First-principles data

| formula | case | method | remark | result |
|---|---|---|---|---|
| a-InGaO (In:Ga = 1:5) | O atom (bonded to 3 Ga; 3.73 Å from the defect) at an O vacancy holding one H (charge -1; as H on metal; the missing O was bonded to 3 Ga; nearest metals Ga at 1.6 Å, In at 1.8 Å, Ga at 2.1 Å, Ga at 3.1 Å and Ga at 3.4 Å) | LAK on r2SCAN geometries | such values missed their lab check; a learned potential made the glass; metals trap two of the electrons, and in HSE06 such forms are almost never as stable as charge +1 | NQCC C_Q for ¹⁷O 6.21 MHz |
| low-density a-InGaZnO4 (ρ = 5.53 g/cm³) | O atom (bonded to 1 In, 1 Ga and 1 Zn; 3.09 Å from the defect) at an O vacancy holding one H (charge +1; as H on metal; the missing O was bonded to 1 In, 1 Ga and 2 Zn; nearest metals Ga at 1.9 Å, Zn at 2.0 Å, In at 2.3 Å, Zn at 2.6 Å and Ga at 3.5 Å) | DFT (r2SCAN) | such values missed their lab check; a learned potential made the glass | NQCC C_Q for ¹⁷O 5.05 MHz; EFG asymmetry parameter η 0.45 |
| amorphous In2O3 | O atom (bonded to 3 In; 2.95 Å from the defect) at an O vacancy holding one H (charge +1; as H on metal; the missing O was bonded to 4 In; nearest metals In at 1.8 Å, In at 2.6 Å, In at 2.6 Å, In at 3.6 Å and In at 3.6 Å) | HSE06 on r2SCAN geometries | such values missed their lab check; a learned potential made the glass; includes a lasting rearrangement of the glass | NQCC C_Q for ¹⁷O 5.62 MHz |
| amorphous 2:1:2 indium-gallium-zinc oxide | O atom (bonded to 3 In and 1 Zn at 1.96 to 2.33 Å), pristine, quenched model 1 | r2SCAN with semicore states | such values missed their lab check; a learned potential made the glass | NQCC C_Q for ¹⁷O -2.13 MHz |
| amorphous 1:3:6 indium-gallium-zinc oxide | O atom (bonded to 1 In, 1 Ga and 1 Zn; to 1 In, 1 Ga and 2 Zn without the defect; 3.60 Å from the defect) at an O vacancy (charge +2; the missing O was bonded to 1 Ga and 3 Zn; nearest metals Zn at 2.2 Å, Ga at 2.5 Å, Zn at 2.6 Å, Zn at 2.7 Å and Zn at 3.4 Å) | DFT (r2SCAN) | such values missed their lab check; a learned potential made the glass | NQCC C_Q for ¹⁷O 4.59 MHz; EFG asymmetry parameter η 0.73 |
| amorphous 1:3:2 indium-gallium-zinc oxide | O atom (bonded to 1 In and 3 Zn; 3.70 Å from the defect) at interstitial H (charge +1; as a hydroxyl; nearest metals Zn at 2.5 Å, In at 2.7 Å, Zn at 2.8 Å, Ga at 3.0 Å and Zn at 3.0 Å) | HSE06 on r2SCAN geometries | such values missed their lab check; a learned potential made the glass | NQCC C_Q for ¹⁷O 2.53 MHz |
| amorphous 4:1:1 indium-gallium-zinc oxide | O atom (bonded to 3 In and 1 Ga; 3.94 Å from the defect) at interstitial H (charge +1; as a hydroxyl; nearest metals In at 2.7 Å, In at 2.8 Å, In at 2.9 Å, In at 3.0 Å and In at 3.1 Å) | LAK on r2SCAN geometries | such values missed their lab check; a learned potential made the glass; includes a lasting rearrangement of the glass | NQCC C_Q for ¹⁷O 3.23 MHz |
| a-InZnO (In:Zn = 1:1) | O atom (bonded to 2 In and 2 Zn; 2.72 Å from the defect) at an O vacancy holding two H (charge +2; as one H on metal and a hydroxyl; the missing O was bonded to 2 In and 1 Zn; nearest metals Zn at 1.9 Å, In at 2.0 Å, In at 2.3 Å, In at 3.2 Å and In at 3.4 Å) | LAK on r2SCAN geometries | such values missed their lab check; a learned potential made the glass; the sign means little, as η is near 1 | NQCC C_Q for ¹⁷O -0.84 MHz |
| amorphous 2:1:1 indium-gallium-zinc oxide | O atom (bonded to 2 In, 1 Ga and 1 Zn; 3.26 Å from the defect) at an O vacancy holding two H (charge +2; as one H on metal and a hydroxyl; the missing O was bonded to 1 In, 1 Ga and 1 Zn; nearest metals Ga at 1.8 Å, Zn at 2.1 Å, In at 2.1 Å, Ga at 3.0 Å and Zn at 3.6 Å) | DFT (r2SCAN) | such values missed their lab check; a learned potential made the glass; includes a lasting rearrangement of the glass | NQCC C_Q for ¹⁷O 3.25 MHz; EFG asymmetry parameter η 0.65 |
| amorphous In-Ga-Zn oxide (In:Ga:Zn = 4:2:3) | O atom (bonded to 2 In, 1 Ga and 2 Zn at 1.96 to 2.50 Å), defect-free, quenched sample 6 | LAK on r2SCAN geometries | such values missed their lab check; a learned potential made the glass | NQCC C_Q for ¹⁷O -2.40 MHz |
| amorphous 3:1:1 indium-gallium-zinc oxide | O atom (bonded to 2 In and 1 Zn; 2.79 Å from the defect) at interstitial H (charge -1; as H on metal; nearest metals Zn at 1.6 Å, Zn at 1.7 Å, In at 2.6 Å, In at 2.7 Å and In at 3.5 Å) | HSE06 on r2SCAN geometries | such values missed their lab check; a learned potential made the glass; usually not the lowest form at this charge; includes a lasting rearrangement of the glass | NQCC C_Q for ¹⁷O 6.30 MHz |
| a-InZnO (In:Zn = 1:3) | O atom (bonded to 2 In and 3 Zn at 2.06 to 2.23 Å), pristine, quenched model 2 | r2SCAN with semicore states | such values missed their lab check; a learned potential made the glass | NQCC C_Q for ¹⁷O -1.48 MHz |
| a-InGaO (In:Ga = 1:1) | O atom (of a hydroxyl; neighbours Ga at 2.06 Å (which has 5 O), In at 2.25 Å (5 O); H at 0.980 Å; 0.98 Å from the defect) at interstitial H (charge -1; as a hydroxyl; nearest metals Ga at 2.5 Å, In at 2.6 Å, Ga at 2.8 Å, In at 3.2 Å and In at 3.3 Å) | HSE06 on r2SCAN geometries | such values missed their lab check; a learned potential made the glass; metals trap two of the electrons, and in HSE06 such forms are almost never as stable as charge +1 | NQCC C_Q for ¹⁷O -5.12 MHz; EFG asymmetry parameter η 0.67 |
| amorphous In-Ga-Zn oxide (In:Ga:Zn = 2:2:1) | O atom (bonded to 3 In and 1 Ga; 3.86 Å from the defect) at interstitial H (charge -1; as a hydroxyl; nearest metals Ga at 2.4 Å, In at 2.6 Å, In at 2.7 Å, In at 3.2 Å and In at 3.2 Å) | HSE06 on r2SCAN geometries | such values missed their lab check; a learned potential made the glass; metals trap two of the electrons, and in HSE06 such forms are almost never as stable as charge +1; includes a lasting rearrangement of the glass | NQCC C_Q for ¹⁷O 2.96 MHz |
| a-GaZnO (Ga:Zn = 2:1) | O atom (bonded to 2 Ga and 1 Zn; 2.76 Å from the defect) at an O vacancy (charge +2; the missing O was bonded to 2 Ga and 2 Zn; nearest metals Ga at 1.8 Å, Zn at 2.3 Å, Zn at 2.6 Å, Ga at 2.6 Å and Zn at 3.0 Å) | DFT (r2SCAN) | such values missed their lab check; a learned potential made the glass; includes a lasting rearrangement of the glass | NQCC C_Q for ¹⁷O 6.39 MHz; EFG asymmetry parameter η 0.54 |
| amorphous In-Ga-Zn oxide (In:Ga:Zn = 1:4:1) | O atom (bonded to 1 In and 2 Ga; 2.59 Å from the defect) at an O vacancy holding one H (charge -1; as H on metal; the missing O was bonded to 1 In and 2 Ga; nearest metals Ga at 1.4 Å, In at 1.9 Å, Ga at 2.1 Å, In at 3.4 Å and Ga at 3.5 Å) | HSE06 on r2SCAN geometries | such values missed their lab check; a learned potential made the glass; metals trap two of the electrons, and in HSE06 such forms are almost never as stable as charge +1 | NQCC C_Q for ¹⁷O 5.59 MHz |